gas-phase reaction [SnCl2]2 → 2 SnCl2 / a collision-limit estimate on ωB97M-V//PBE0-D3(BJ) (remark: not checked against measurements) / upper-limit estimate of log10(k_∞ / s⁻¹) at T = 200 °C: 6.2 / upper-limit estimate of log10(k_∞ / s⁻¹) at T = 300 °C: 8.3 / upper-limit estimate of log10(k_∞ / s⁻¹) at T = 400 °C: 9.8
amorphous In-Ga-Zn oxide (In:Ga:Zn = 1:3:6), O atom (neighbours Ga at 1.83 Å (which has 4 O), Zn at 1.85 Å (3 O), Zn at 1.94 Å (3 O); 2.5 Å from the defect) at an O vacancy holding one H (charge +1; as H on metal; the missing O was bonded to 2 Ga and 1 Zn; nearest metals Ga at 1.8 Å, Zn at 2.3 Å, Ga at 2.3 Å, Zn at 3.1 Å and Ga at 3.1 Å) / LAK ΔSCF on r2SCAN geometries (remark: not checked against measurements; a learned potential made the glass; without the cell's charged background, about 0.2 eV higher per unit of positive charge) / O 1s BE shift vs. mean O BE of the defect-free film: 0.33 eV